Simulation summary

When Ba2HfZrO6 in Fm-3m is calculated with r2SCAN+U, the formation energy is -3.71 eV/atom.
We ran DFT (PBE) on PrIr4B4 in P42/n and found that its formation energy is -0.55 eV/atom.
When K4(CO3)(O2) in P-1 is calculated with r2SCAN meta-GGA, the formation energy is -1.59 eV/atom.
When BaCoTeO6 in P312 is calculated with r2SCAN+U, the formation energy is -1.70 eV/atom.